Zn4FeMn (P4/mmm), ε_[100] = +1.6%, uniaxial; PBEsol+SOC; magnetic moment per atom: 0.89 μB per atom
NiAuFe (I4mm); r²SCAN+SOC; magnetic moment per atom: 1.26 μB per atom
GdOBr (P4/nmm); hybrid DFT (HSE06); magnetic moment per atom: 2.33 μB per atom
V2HfS3Se3 (P3m1), keeping the HfSn2S3Se3 lattice; r²SCAN+D3(BJ); magnetic moment per atom: 0.25 μB per atom
ZnIrBa2O6 (Fm-3m); vdW-DF-cx (remark: not the ground state); magnetic moment per atom: 0.26 μB per atom
NiBa3O4 (R-3c), ε_[11-20] = -2.4%, uniaxial; DFT-PBEsol; magnetic moment per atom: 0.25 μB per atom
Co3AlGe2 (P6/mmm), keeping the SnCo3Ge2 lattice; DFT (LDA); magnetic moment per atom: 0.00 μB per atom
VZrI6 (P-31m); rVV10 (remark: not the ground state); magnetic moment per atom: 0.38 μB per atom